reactant complex of the gas-phase protolysis Ni(tmeda)Cl2 + (CH3)2NNH2 → Ni(CH3N(CH3)NH)(tmeda)Cl + HCl, triplet; tmeda: tetramethylethylenediamine
functional: ωB97X-D3(BJ)
r(Ni–Cl) of the scissile bond: 2.30 angstrom
Mayer bond order (MBO) of the Ni–Cl bond cleaved during the reaction: 0.68
r(H–N) of the scissile bond: 1.02 angstrom
Mayer bond order (MBO) of the H–N bond cleaved during the reaction: 0.97
Ni–N distance (bond formed in the reaction): 2.26 angstrom
Mayer bond order of the new Ni–N bond made by the reaction: 0.32